{"formula": "AlGa3P4", "sg": "P-43m, #215", "case": "Ru dopant on an Al site (Ru_Al), chemically ordered alloy", "xc": "DD-RSH-CAM", "most positive stable charge [e]": 1, "lowest value of q among the stable charge states [e]": -2}
{"formula": "CdMg3Te4", "sg": "P-43m, #215", "case": "Ti dopant on a Cd site (Ti_Cd), chemically ordered alloy", "xc": "HSE06", "remark": "a charge may not be stable; this method missed its lab check", "most positive stable charge [e]": 2}
{"formula": "tetragonal perovskite barium titanate", "case": "Ce dopant on a Ba site (Ce_Ba)", "xc": "DD-RSH-CAM", "remark": "the perfect host is probably unstable at 0 K; a further charge may be stable; not checked against measurements", "most positive stable charge [e]": 2, "lowest value of q among the stable charge states [e]": 0.00}
{"formula": "Al7BN8", "sg": "Cm", "case": "Re on Al's site, an ordered alloy, on the 4b site with 4 N neighbours at a mean 1.90 Å", "xc": "HSE06", "most positive stable charge [e]": 4}
{"formula": "GaAlSb2", "sg": "P-4m2", "case": "Cl on Sb's site, an ordered alloy", "xc": "r²SCAN+rVV10 with HSE06 band edges", "remark": "a further charge may be stable", "most positive stable charge [e]": 2}
{"formula": "zinc-blende ZnSe", "sg": "F-43m", "case": "Pt on Zn's site", "xc": "r²SCAN with HSE06 band edges", "most positive stable charge [e]": 1}
{"formula": "Zn3MgSe4", "sg": "P-43m, #215", "case": "interstitial Si (Si_i), chemically ordered alloy", "xc": "HSE06", "remark": "a lower state may be missing; the guest may have taken a host atom's site; this method missed its lab check", "most positive stable charge [e]": 4}
{"formula": "silicon carbodiimide nitride (Si2CN4)", "sg": "Aea2, #41", "case": "Cu dopant on a C site (Cu_C)", "xc": "DD-RSH-CAM", "remark": "this method missed its lab check", "most positive stable charge [e]": 1}
{"formula": "tausonite (strontium titanate)", "case": "Br dopant on an O site (Br_O)", "xc": "DD-RSH-CAM", "remark": "a further charge may be stable; this method missed its lab check", "most positive stable charge [e]": 1, "lowest value of q among the stable charge states [e]": 0.00}
{"formula": "ferroelectric lithium tantalate", "case": "Cd dopant on a Li site (Cd_Li)", "xc": "DD-RSH-CAM", "remark": "a further charge may be stable; this method missed its lab check", "most positive stable charge [e]": 1, "lowest value of q among the stable charge states [e]": 0.00}
{"formula": "zinc-blende ZnS", "sg": "F-43m", "case": "Ge on Zn's site", "xc": "HSE06", "most positive stable charge [e]": 2, "lowest value of q among the stable charge states [e]": 0.00}
{"formula": "1T-hafnium disulfide", "sg": "P-3m1, #164", "case": "Rh dopant on a Hf site (Rh_Hf)", "xc": "HSE06", "remark": "a charge may not be stable; a lower state may be missing; a further charge may be stable", "most positive stable charge [e]": 0.00}
{"formula": "Al2SbAs", "sg": "P-4m2, #115", "case": "Mo dopant on an Al site (Mo_Al), chemically ordered alloy", "xc": "r²SCAN+rVV10 with HSE06 band edges", "most positive stable charge [e]": 1, "lowest value of q among the stable charge states [e]": 0.00}
{"formula": "Al3GaP4", "sg": "P-43m, #215", "case": "Sb dopant on a Ga site (Sb_Ga), chemically ordered alloy", "xc": "r²SCAN with HSE06 band edges", "most positive stable charge [e]": 2, "lowest value of q among the stable charge states [e]": 0.00}
{"formula": "Zn7MgSe8", "sg": "F-43m, #216", "case": "Li dopant on a Zn site (Li_Zn), chemically ordered alloy, 4b site, 4 Se neighbors, mean bond length 2.47 Å", "xc": "r²SCAN with HSE06 band edges", "remark": "this method missed its lab check", "most positive stable charge [e]": 0.00, "lowest value of q among the stable charge states [e]": -1}
{"formula": "antimonselite (antimony selenide)", "case": "Cd dopant on a Sb site (Cd_Sb), Wyckoff position 4c, coordinated by 6 Se at an average distance of 2.95 Å", "xc": "HSE06", "remark": "not checked against measurements", "most positive stable charge [e]": 1, "lowest value of q among the stable charge states [e]": -1}